Calculations on a substitutional zinc impurity at the nickel site in rhombohedral Al4Ni2Mn (R-3m, rhombohedral) (1 in 8) with HSE06 (remark: doubtful: the cells may be in different spin or electronic states, so their differences needn't come from the stated change) yield an average DOS within approximately ±0.4 eV of the Fermi level of 0.245 states/eV per atom, a spin polarisation in the vicinity of the Fermi level of -2.02 % and a net spin magnetisation per cell of 11.66 μB.
With HSE06, we obtain for a neutral platinum vacancy defect in rhombohedral Pt6ScMg8 (R-3, rhombohedral) (30-atom cell) an average DOS within approximately ±0.4 eV of the Fermi level of 0.331 states/eV per atom.
With HSE06, we obtain for a (001)-oriented surface of orthorhombic SnLa (Cmcm, orthorhombic) (13.2 Å film) an average DOS within approximately ±0.2 eV of the Fermi level of 0.484 states/eV per atom.
With PBEsol, we obtain for a substitutional copper impurity at the zinc site in rhombohedral Ga2ZnAuSc4 (R-3m, rhombohedral) (1 in 4) an energy of substitution of 0.2 eV.
Calculations on the (100) surface of NbNi2Al5 (I4/mmm) (7.9 Å film) with HISS yield an E_vac − EF of 4.4 eV.
With HSE06+D3, we obtain for a sheet of ScBiSb2Se6 (Cm) (1 layer) a CBM effective mass of 0.20 mₑ.
With r2SCAN, we obtain for a (110)-oriented surface of tetragonal CuNi8 (I4/mmm, tetragonal) (20.8 Å film) a mean NN distance of 2.432 Å, a slab thickness d between the centres of the outermost atoms of 19.12 Å and a shortest interatomic contact of 2.403 Å.
With HSE06, we obtain for Mg6Ga2N (Fm-3m) (remark: doubtful: it includes the strain energy of another functional's geometry) a formation energy of -0.2 eV per atom.
With HSE06, we obtain for a (10-10)-oriented surface of trigonal Fe5Si (P-3m1, trigonal) (10.2 Å film) a net magnetization of 2.3 μB/atom.
With LDA, we obtain for the (311) surface of Ni3Si (Pm-3m) (4.2 Å film) (remark: doubtful: it includes the strain energy of another functional's geometry) a surface energy of 2.7 J/m2.
With HSE06, we obtain for Te substituting for Cu (site 1 of 2) in Cu3AsS4 (I-42m) (1 in 12) (remark: doubtful: it includes the strain energy of another functional's geometry) an energy of substitution of 3.3 eV.
With TM, we obtain for neutral antisite phosphorus on the aluminum sublattice (site 5 of 6) in monoclinic Al6P3AsSb2 (Pm, monoclinic) (24-atom cell) a calculated HOMO-LUMO gap of 0.000 eV.